Compound; Case; Method; Remark; Zn 2p3/2 core-level binding energy (CLBE, from the surface's pre-adsorption vacuum level, aligned to one measured peak) [eV]
wurtzite ZnO(10-10) bearing 11.9 F per nm² after fluorination; "surface Zn atom (bonded to 2 O and 2 F, and to O of the adsorbate; 2.6 Å below the adsorbate-free surface's top heavy atom) beside intact adsorbed acetic acid, coverage 0.75 per nm²"; r2SCAN ΔSCF on r2SCAN+rVV10 geometries; "its lab check passed, but had no case like this; the surface is metastable, as it has a lower form; its calibration, in a metal, may not carry over"; 1028.37